First-principles data

With DFT-PBEsol, we obtain for the band of the bend of CH bonded to two C and Ru (the 2nd highest in wavenumber of 5 such; one mode per cell) at the reacting site before the step O-Ru(C5H5)* + HCOOH → O-Ru(O2CH)* + CpH (earlier: RuCp2 binds at O-H and loses Cp as CpH) on α-cristobalite SiO2(101) with 4.9 single silanols per nm² (1.6 nm² cell) (remark: such values missed their lab check in r2SCAN+rVV10) a harmonic wavenumber of 1213 cm-1.

With r2SCAN+rVV10, we obtain for the band of the O-H stretch of OH bonded to Al and Hf (one mode per cell) at the reacting site after the step O-H* + AlMe3 → O-AlMe2* + CH4 on hydroxylated (-111) surface of monoclinic HfO2 with 2.3 terminal OH/nm² and 2.3 bridging OH/nm² (simulation cell of 1.3 nm²) (remark: such values missed their lab check in r2SCAN+rVV10; the product may have lower forms) a harmonic wavenumber of 3749 cm-1, an anharmonic frequency (Morse estimate) of 3562 cm-1 and an ω_harm (D in place of H) of 2728 cm-1.

Calculations on the band of the N-C stretch of CH2 bonded to C and N (mixed with the N-C stretch of CH3 bonded to N; the higher in wavenumber of 2 such; 3 modes per cell) at the reacting site after the step N-H* + Hf(NEtMe)4 → N-Hf(NEtMe)3* + HNEtMe on Si(100)-2×1 saturated with one NH2 and one H per dimer (NH2 groups aligned on one side of the row) (simulation cell of 1.2 nm²) with DFT-PBEsol (remark: the product may have lower forms) yield an intensity-weighted harmonic frequency ΣI_iω_i/ΣI_i of 1171 cm-1.

Calculations on the band of the twist of NH2 bonded to Hf and Si (mixed with the wag of NH2 bonded to Hf and Si; the higher in wavenumber of 2 such; one mode per cell) at the reacting site after the step N-HfCl2(NH2)* + NH3 → N-HfCl(NH2)2* + HCl (earlier: HfCl4 binds at N-H and loses Cl as HCl, then NH3 replaces the grafted group's Cl with NH2, releasing HCl) on β-phase Si3N4 (0001) surface with areal densities of 6.0 NH2/nm² and 6.0 NH/nm² (simulation cell of 1.5 nm²) with rev-vdW-DF2 (remark: such values missed their lab check in r2SCAN+rVV10; the product may have lower forms) yield a harmonic wavenumber of 1040 cm-1.